Computed values

compound, space group, system, functional, result
bismuth uranate (Bi2UO6), P-3m1, -, DFT (r2SCAN), calculated density 9.99 g cm⁻³; energy relative to competing phases 22 meV/atom; cohesive energy E_c 5.21 eV/atom
NdNiSb2, P4/nmm, -, DFT (r2SCAN), formation energy per atom -0.8 eV/atom
Se incorporated into Al48N48, -, -, "VASP (PBEsol, Makov-Payne)", depth of the transition level between the +1 and −1 charge states -0.0913 eV; defect photoionization energy 0.608 eV
LaNi2P2, I4/mmm, "(103) surface, no spin", DFT-PBE, surface formation energy 0.8 J/m²